At the r²SCAN+rVV10 level, KH2Cl3 in No. 4 shows a density of 1.85 g/cm³, an energy above competing phases of 35 meV/atom and a cohesive energy of 2.76 eV/atom.